Calculated properties

We ran DFT (PBEsol) on Nb$_{3}$W (space group P4/mmm, no. 123) ((100) biaxial strain, ε$_{∥}$ = +1.6%, ε$_{⊥}$ = 0) and found that its lowest ω$_{opt}$(Γ) (< 0 if imaginary) is 141.8 cm-1.

We ran DFT (PBEsol) on PdLi$_{2}$O$_{2}$ (space group Immm, no. 71) (uniaxially strained by -0.75% along [010]) and found that its static k value is 11.9.

When GeSc$_{4}$Te$_{7}$ (space group P-3m1, no. 164) is calculated with rev-vdW-DF2, the computed direct band gap is 0.987 eV.

When monoclinic In4GaAlSb6 (space group Cm, #8) is calculated with PET-OMat-S+D3(BJ) (machine-learned potential), the average volume per atom is 32.9 Å^3/atom.

When AgCoTe$_{4}$ (space group P2/m, no. 10) ((001) biaxial strain, ε$_{∥}$ = +1.5%, ε$_{⊥}$ = 0) is calculated with rev-vdW-DF2, the average nearest-neighbor distance ⟨d$_{NN}$⟩ is 2.609 angstrom, the distance from cobalt to the closest atom in its first coordination shell is 2.545 angstrom and the longest Co–X distance (X = first-shell neighbor) is 2.607 angstrom.

We ran DFT (PBE) on Zn2TeSe (space group P-4m2) (-1% biaxial strain in the (100) plane) and found that its lowest ω$_{opt}$(Γ) (< 0 if imaginary) is 58.16 cm-1.

We ran r2SCAN meta-GGA on WSnO$_{5}$ (space group Pmn2$_{1}$, no. 31) and found that its computed direct band gap is 1.559 eV.

We ran DFT (PBEsol) on HfTiVN3 (space group P-3m1) and found that its formation enthalpy is -1.66 eV/atom.

When Nb$_{2}$S$_{2}$SeTe (space group P3m1, no. 156) (P3m1-ordered, unlike-pair fraction 23%) is calculated with PBE+D3(BJ), the unit-cell edge length a is 3.393 angstrom, the c is 12.46 angstrom, the density is 6.104 g/cm3 and the average nearest-neighbor distance ⟨d$_{NN}$⟩ is 2.561 angstrom.

We ran DFT (PBEsol) on beta-cesium lead triiodide and found that its hole effective mass m$_{h}$* harmonically averaged over directions is 0.222 m_0.

When Cd3SSe2 (space group R3) (+3% biaxial strain in the (0001) plane) is calculated with HSE06@PBE, the computed direct band gap is 1.422 eV.

We ran DFT-LDA on AlCuAg (space group P3m1, no. 156) ([1-100]–[11-20] shear strain: +2.25%) (remark: doubtful: the k-mesh, or the interpolation on it, may be too coarse) and found that its density of states within about 0.2 eV of the Fermi energy is 0.294 states/eV per atom.